- Hf6PtP2 (space group P-62m): MACE-MPA-0 (machine-learned potential) volume 18.6 Å³ per atom
- Sr3PtGa3Ge2 (space group P-62m): r2SCAN meta-GGA elastic constant C44 51.97 GPa, Poisson's ratio (Hill average) 0.270, longitudinal speed of sound in a polycrystal 3.885 km/s, transverse speed of sound in a polycrystal 2.180 km/s, elastic Debye temperature 254.7 K
- Zr3TaAl2C2 (space group Cm): SevenNet-0 (machine-learned potential) formation energy -0.66 eV per atom
- YSc5S6 (space group C2/m), (010) surface, 16.5 Å film: r2SCAN meta-GGA mean distance to the nearest neighbour 2.570 Å, distance between the film's outermost nuclei 15.12 Å, shortest distance between two atoms 2.461 Å